Calculated properties

F$_{2}$La$_{2}$OSe (R-3m); HSE06; calculated least direct gap: 4.01 eV; calculated band gap with spin-orbit coupling: 3.62 eV
SbTe$_{2}$Tl (R-3m); HSE06; calculated least direct gap: 0.42 eV; calculated band gap with spin-orbit coupling: 0.13 eV
Sb3O2S3 (I4/mmm); HSE06; calculated least direct gap: 0.43 eV; calculated band gap with spin-orbit coupling: 0.26 eV
BaCa$_{2}$Cl$_{6}$ (P-31m); HSE06; calculated least direct gap: 7.03 eV
RuSSe (P2$_{1}$3); HSE06; calculated least direct gap: 1.71 eV; calculated band gap with spin-orbit coupling: 1.39 eV
Pb3Fe2Te2O12 (Cc); HSE06; calculated least direct gap: 3.33 eV; density: 7.58 g/cm³; energy above competing phases: -12 meV/atom
wollastonite (CaSiO3) (P-1); HSE06; calculated least direct gap: 6.81 eV; density: 2.89 g/cm³; energy above competing phases: -26 meV/atom [measured: density = 2.9 g/cm³ (wollastonite 1A, X-ray density)]
AuK$_{3}$Sn$_{4}$ (Pmmn); HSE06; calculated least direct gap: 0.88 eV; calculated band gap with spin-orbit coupling: 0.78 eV
AgAuTeS3 (P21/c); r2SCANh; calculated least direct gap: 1.73 eV; calculated band gap with spin-orbit coupling: 1.68 eV; density: 5.57 g/cm³; energy above competing phases: 52 meV/atom
AlPSeZn (R3m); HSE06; calculated least direct gap: 3.12 eV; calculated band gap with spin-orbit coupling: 2.83 eV
CaAgPO4 (Cmcm); HSE06; calculated least direct gap: 4.77 eV; calculated band gap with spin-orbit coupling: 3.76 eV
Ba$_{3}$N$_{3}$Os (P6$_{3}$/m); HSE06; calculated least direct gap: 0.54 eV
ZnSiAsP (I212121); HSE06; calculated least direct gap: 1.85 eV; calculated band gap with spin-orbit coupling: 1.75 eV
CdAl4P4Se (R3m); HSE06; calculated least direct gap: 3.14 eV; calculated band gap with spin-orbit coupling: 2.13 eV
Cu$_{2}$RbTaTe$_{4}$ (Ama2); HSE06; calculated least direct gap: 1.79 eV
CuF$_{6}$Pa (R-3); HSE06; calculated least direct gap: 1.59 eV; calculated band gap with spin-orbit coupling: 1.45 eV